- Pd12Au3Sn (P4/mmm): r2SCAN meta-GGA Re ε$_{r}$ at 633 nm wavelength -10, imaginary part of the dielectric constant at a wavelength of 633 nm 17
- V$_{5}$RuGa$_{2}$ (P$\bar{4}$m2): r2SCAN meta-GGA interband ε$_{2}$ at 0.5 eV 90, interband ε$_{2}$ at 0.75 eV 73, interband ε$_{2}$ at 1 eV 62, interband ε$_{2}$ at 1.25 eV 46, interband ε$_{2}$ at 1.5 eV 38, interband ε$_{2}$ at 2 eV 30
- Y$_{3}$Co$_{8}$Sn$_{4}$ (P6$_{3}$mc): r2SCAN meta-GGA shear modulus 48.3 GPa, elastic modulus (E) 127 GPa, Poisson's ratio σ 0.31, theoretical density 7.86 g/cm3, bulk modulus 111 GPa, universal anisotropic index 0.14
- PdIrBr$_{6}$ (C2/m): r2SCAN+rVV10 ħω_p 1.02 eV, rms Fermi velocity ⟨v_F²⟩^(1/2) 1.36 ×10⁵ m/s, ρ$_{0λ}$ product 76.4 ×10⁻¹⁶ Ω m², lowest Drude plasma frequency 0.37 eV, maximum Drude plasma frequency 1.64 eV, resistivity–mean free path product along the best axis 33.9 ×10⁻¹⁶ Ω m²
- CaNi$_{2}$Cu (R$\bar{3}$m): r2SCAN meta-GGA elastic tensor component C$_{11}$ 175 GPa, elastic tensor component C$_{12}$ 84.9 GPa, elastic tensor component C$_{13}$ 68.9 GPa, elastic tensor component C$_{33}$ 194 GPa, elastic tensor component C$_{44}$ 45.0 GPa, elastic tensor component C$_{14}$ 7.0 GPa
- Ba$_{2}$InSb$_{2}$ (Cmc2$_{1}$): r2SCAN+rVV10 average QTAIM atomic volume of Ba 32.2 Å3, average QTAIM atomic volume of In 29.9 Å3, average QTAIM atomic volume of Sb 52.2 Å3
- Ti$_{5}$FeIr$_{6}$ (Immm), 193Ir Mössbauer spectroscopy: r2SCAN meta-GGA average isomer shift relative to Ir metal 1.17 mm/s
- Zr$_{2}$TiSn (P4/mmm): r2SCAN meta-GGA bulk modulus B 99 GPa
- CaYbHg2Sn2 (P3m1): r2SCAN meta-GGA ΔE$_{f}$ -0.59 eV/atom
- HfTaTe$_{4}$ (C2/m): r2SCAN+rVV10 C$_{abs}$/V of a small sphere in water (400–700 nm) 18 μm²/μm³, C$_{abs}$/V of a small sphere in water (700–1350 nm) 8.3 μm²/μm³
- Ba$_{3}$Bi$_{2}$ThO$_{9}$ (P$\bar{3}$m1): r2SCAN meta-GGA reflectance at 450 nm 16 %, reflectance at 550 nm 11 %, reflectance at 633 nm 8 %, reflectance at 650 nm 9 %
- Fe$_{2}$PtCu (I4/mmm): r2SCAN meta-GGA V$_{zz}$ at the Fe nucleus 4.42 ×10²¹ V/m², η of the EFG at Fe 0.00, V$_{zz}$ at the Cu nucleus 1.63 ×10²¹ V/m², η of the EFG at Cu 0.00, unsigned quadrupole coupling constant (QCC) of Cu 8.66 MHz, highest-frequency Cu NQR line 4.33 MHz
- Sr$_{6}$Au$_{2}$In (Immm): r2SCAN meta-GGA Au–Au nearest-neighbor distance 2.95 Å, shortest Sr–Au distance 3.15 Å, shortest Sr–In distance 3.51 Å
- Cd$_{2}$TcI$_{8}$ (C2/m): r2SCAN+rVV10 E$_{hull}$ 75 meV/atom, cohesive energy 2.31 eV/atom, theoretical density 5.19 g/cm3, spin-orbit-corrected formation energy per atom -0.399 eV/atom
- Tl2CeNp2S6 (C2/m): r2SCAN+rVV10 per-atom electron population of the occupied Np(6d) states 2.0, per-atom electron population of the occupied Np(5f) states 4.1, centroid of the occupied Np 5f PDOS (E$_{VBM}$ = 0) -0.64 eV, per-atom electron population of the occupied S(3p) states 4.5, centroid of the occupied S 3p PDOS (E$_{VBM}$ = 0) -2.81 eV
- CsLi2Br3 (Pbcn): r2SCAN+rVV10 mean atomic volume 30.0 A^3/atom